Calculated properties

hydrolysis of the Ge-Ge bond in Ge(OH)F2-GeH3 (a cluster model of germanium) in aqueous solution, associative reaction in pure water with 3 more waters included explicitly | PBE0-D3(BJ)/SMD//B3LYP-D4 (remark: this method missed its lab check) | complexation free energy at 25 °C (reactant complex minus separated reactants): 18.5 kJ/mol | Gibbs free energy difference ΔG at 25 °C of transition state 1 (Ge-O formation accompanied by H transfer) with respect to the sum of the isolated reactants: 52.2 kJ/mol | free-energy difference at 25 °C (first intermediate, an adduct, minus separated reactants): 28.7 kJ/mol | Gibbs free energy of TS2 (Ge–Ge bond cleavage) relative to the separated reactants at 25 °C: 170.0 kJ/mol | second-intermediate free energy referenced to the free reactants (bond broken, entering group bonded to the centre, 25 °C): 164.6 kJ/mol | free energy of the product complex with respect to the isolated reactants at 25 °C: 35.5 kJ/mol